First-principles data

cubic Rh$_3$Si$_7$ in Im$\bar{3}$m
functional: DFT-r2SCAN
remark: +1.18 eV on another face
r2SCAN adsorption energy of H relative to that of CO: 0.66 eV

Ni4Ga3Si in R3
functional: DFT-r2SCAN
remark: +1.55 eV on another face
r2SCAN adsorption energy of H relative to that of CO: 1.15 eV